Computed values

Within r2SCAN+rVV10, the orthorhombic YVB<sub>4</sub> (010) surface in Pbam, no. 55 is found to have an E<sub>surf</sub> of 3.1 J m⁻².